Computed values

* amorphous indium gallium zinc oxide with an atomic ratio of In:Ga:Zn = 4:1:1, O atom (bonded to 2 In and 2 Zn at 2.05 to 2.15 Å), melt-quench model no. 2, without defects: HSE06 on r²SCAN geometries (remark: such values missed their lab check; a learned potential made the glass) quadrupole coupling C_Q of ¹⁷O -1.42 MHz
* isolated F⁰–Ar⁰ atom pair, lowest state found, E(AB) − E(A) − E(B): scalar-relativistic PBE0 (remark: not checked against measurements) interaction energy (0.8 Å apart) 82.08 eV, interaction energy (0.9 Å apart) 48.63 eV, interaction energy (1 Å apart) 29.87 eV, interaction energy (1.1 Å apart) 19.12 eV, interaction energy (1.2 Å apart) 12.73 eV, interaction energy (1.3 Å apart) 8.668 eV
* zinc-blende BAs, interstitial Mo atom: DD-RSH-CAM distance from the Mo atom to its nearest neighbour, B (charge +1) 2.07 Å, distance from the Mo atom to its nearest neighbour, B (charge 0) 2.10 Å
* an O vacancy in amorphous InGaZnO4 of low density (5.24 g/cm³), Fermi level at the conduction band minimum, against ½O2: HISS (remark: a learned potential made the glass; not checked against measurements) standard deviation over samples of the lowest formation energy plus long-range migration barrier (charge +2) 0.30 eV
* amorphous indium gallium zinc oxide with an atomic ratio of In:Ga:Zn = 1:1:4, Zn atom (bonded to 4 O; 3.62 Å from the defect) at an O vacancy holding two H (charge 0; as two H on metals; the missing O was bonded to 1 Ga and 2 Zn; nearest metals Zn at 1.8 Å, Zn at 1.9 Å, Ga at 2.4 Å, Zn at 3.3 Å and Ga at 3.3 Å): r²SCAN (remark: not checked against measurements; a learned potential made the glass; with the core hole its sign may differ) initial-state Zn 1s binding-energy shift (relative to its element's mean in the defect-free film) -0.08 eV, initial-state Zn 1s binding-energy shift (relative to the same atom without the defect) 0.11 eV
* CH3NC(CH3)NCH on Al/Co-terminated CoAl(110): rev-vdW-DF2 (remark: this method missed its lab check) formation energy (against CH4(g), NH3(g) and H2(g)) 3.47 eV
* gaseous Ru(dmpd)2, name: bis(2,4-dimethylpentadienyl)ruthenium: ωB97X-D3(BJ) shortest Ru-C distance (center to ligand) 2.150 Å, longest Ru-C distance (center to ligand) 2.199 Å, dmpd-Ru-dmpd angle 169 degrees
* acid dissociation [ZnCl2(H2O)2] ⇌ [ZnCl2(OH)(H2O)]⁻ + H⁺ in water: DLPNO-CCSD(T)/CBS//B3LYP-D4 plus ωB97M-V/SMD solvation with no outer waters and a literature proton hydration energy (remark: the same calculation in ωB97M-V/SMD missed its lab check; the method's mean absolute error on like measurements is 4.4 log units) pKa at 25 °C 9.3